the reaction iPr-amd* + CH3CH2OH* → HiPr-amd* + CH3CH2O* on Co(0001), HiPr-amd: N,N'-diisopropylacetamidine, iPr-amd: N,N'-diisopropylacetamidinate by rev-vdW-DF2 (remark: not checked against measurements) → reaction energy (each species adsorbed separately) -0.48 eV